Computed values

Al72SbO72N23 (space group P3m1) by HSE06 hybrid DFT -> computed Eg 3.12 eV
Nb2Ga3 (space group Fdd2) by r2SCAN meta-GGA -> computed Eg 0.00 eV